Simulation summary

PBEsol run on B transport along the (11-23)/[1-100] symmetric tilt grain boundary in hexagonal close-packed Ru (remark: the same calculation in r2SCAN missed its lab check) finished: interstitial B migration energy along [1-100] = 1.42 eV, interstitial B migration energy along [11-2-2] = 1.72 eV
RPBE run on B diffusion along the coincidence interface between Rh (111) and the (0001) face of β-Si₃N₄, matched at 25:3 surface cells, rotated by 30°, Si3N4 strained by 2% and 2% (remark: the same calculation in r2SCAN missed its lab check; an idealized interface) finished: interstitial B migration energy along [-101] = 1.34 eV, interstitial B migration energy along [1-21] = 1.34 eV